First-principles data

Si0.5Ge0.5(100) (2×1), H-capped on every dimer atom, with 1.6 nm⁻² of extra O added, recoil ejection of SiH from the surface, centre-of-mass kick of 11.69 eV on SiH along the outward normal, anchored by 2 Si-Ge and 1 Si-O bonds, Si lying 1.36 Å under the highest atom, 1.22 nm² cell, 0 K, one trajectory
functional: r2SCAN molecular dynamics
sphere-integrated magnetic moment on the SiH fragment after 73.93 fs: 0.25 μ_B
sphere-integrated magnetic moment on the SiH fragment after 94.84 fs: 0.28 μ_B